Formula & Symmetry & System & Theory & Remark & Result \\
\hline
rhombohedral Ti$_{2}$TaNbN$_{4}$ (titanium tantalum niobium nitride) & R3m & (0001) in-plane biaxial strain of -0.8% & LDA & - & density of states within about 0.2 eV of the Fermi energy 0.426 states/eV per atom \\
rhombohedral Sn$_{4}$As$_{3}$ (tin arsenide) & R$\bar{3}$m & [1$\bar{1}$00] axis strained uniaxially by +3.6% & PET-MAD-S 1.6 (machine-learned potential) & - & ΔE vs. the undeformed cell 6.959 meV atom⁻¹; stress along the uniaxial loading direction (positive for tension) 2.505 GPa \\
monoclinic InB$_{5}$N$_{3}$Sb$_{3}$ & C2 & - & PBE+D3(BJ) & - & m$_{h}$* (harmonic average over directions) 0.204 m0 \\
orthorhombic Pb$_{2}$Hf$_{2}$N$_{3}$F$_{3}$ & Pmmm & at 12 GPa & PBE & - & d$_{max}$ from Hf to its first coordination shell 2.247 Å; dilatation ΔV/V -7.981 % \\
orthorhombic triiron boride & Cmcm & - & PET-OMat-S (machine-learned potential) & - & K$_{0}$ 167 GPa \\
cubic Li$_{2}$LaCd intermetallic & Fm$\bar{3}$m & in the Li$_{2}$LaIn lattice & PBE & - & mean nearest-neighbour distance 3.087 Å; average distance from the Cd site to its 8 nearest neighbors 3.087 Å \\
ordered SnS$_{0.5}$Se$_{0.5}$ & - & atomically thin sheet, uniaxial strain of +1.2% parallel to the shortest primitive vector & PBE & - & mean nearest-neighbour distance 2.645 Å; thickness t measured between outermost atomic centres 2.746 Å; shortest S–neighbor distance in the first coordination shell 2.586 Å; d$_{max}$ from S to its first coordination shell 2.586 Å; in-plane transverse strain -0.614 % \\
trigonal ordered Cd$_{0.5}$Zn$_{0.5}$O & P3m1 & (0001) in-plane biaxial strain of +1% & PBEsol & - & average volume per atom 14.1 Å³/atom \\
CSiO4 & I41md & - & r²SCAN0 & - & calculated lowest direct band-gap energy E$_{dir}$ 8.252 eV \\
GaAlNP & P3m1 & - & PET-OMAD-S (machine-learned potential) & - & K$_{0}$ 112 GPa \\
tetragonal Ti$_{2}$Pd$_{3}$AlI$_{2}$ (titanium palladium aluminum iodide) & I$\bar{4}$m2 & - & PBE+D3(BJ) & - & calculated energy gap 0.00 eV \\
rhombohedral Zr$_{2}$FeNi$_{3}$ intermetallic & R$\bar{3}$m & - & optB88-vdW & - & total magnetic moment per atom 0.18 μB per atom \\
trigonal BeNiO$_{2}$ (beryllium nickel oxide) & P3m1 & - & PBE & doubtful & spin polarization near E$_{F}$ -94.06 % \\
SnPb2Se2Te & Immm & - & PBEsol & - & enthalpy of formation -0.43 eV/atom \\
trigonal Mg$_{5}$ZnO$_{6}$ (magnesium zinc oxide) & P31m & - & r²SCAN & - & a 5.665 Å; unit-cell edge length c 5.083 Å; mass density 3.325 g cm⁻³; mean nearest-neighbour distance 1.966 Å; shortest Mg–neighbor distance in the first coordination shell 1.961 Å; d$_{max}$ from Mg to its first coordination shell 1.982 Å \\
tetragonal GeIn$_{2}$S$_{2}$Te$_{2}$ & I$\bar{4}$m2 & - & PBEsol & - & average volume per atom 24.8 Å³/atom \\